Calculated properties

Formula & Case & Method & Remark & Isotropic ²⁹Si hyperfine coupling a [MHz] & Axial ²⁹Si hyperfine coupling b (A∥ = a + 2b) [MHz] \\
\hline
elemental silicon & ($\mathrm{Cr_{i}}$–$\mathrm{C_{Si}}$) defect complex, charge 0, spin 2, about Cs symmetry, nucleus: Si with 1 C at 1.91 Å and 3 Si at 2.37 to 2.42 Å, 3.8 Å from the atom with the most spin & r²SCAN on HSE06 geometries & the isotropic part lacks core polarization & -9.98 & -0.74 \\